Task: estimate the r2SCAN meta-GGA result for Mg on Zn's site next to interstitial O in InGaZnO4 (P2/m) (Ga and Zn ordered in rows, charge -2).
Answer: net Bader charge of one gallium atom located 2.7 Å from the centre of the defect 1.94 e, net Bader charge of one oxygen atom located 2.9 Å from the centre of the defect -1.32 e, net Bader charge of one oxygen atom located 3.0 Å from the centre of the defect -1.37 e, 2-atom average of the O net atomic charge (Bader) at 3.1 Å from the defect center -1.31 e, net Bader charge of one zinc atom located 3.2 Å from the centre of the defect 1.36 e and net Bader charge of one oxygen atom located 3.4 Å from the centre of the defect -1.31 e

Q: What does harmonic transition-state theory on RPBE//rev-vdW-DF2 give for the reaction cyclo[C(CH2CH3)(Si)CHCHCHCH]* → (EtCp)* + Si* on Si-terminated IrSi(011) (axes b < a < c)?
A: The decadic logarithm of the forward rate coefficient in s⁻¹ at 200 °C is 6.9, the decadic logarithm of the forward rate coefficient in s⁻¹ at 300 °C is 8.0, the decadic logarithm of the forward rate coefficient in s⁻¹ at 400 °C is 8.8 and the base-10 logarithm of the per-site reverse rate constant in s⁻¹ at 300 °C and unit coverages is 6.1.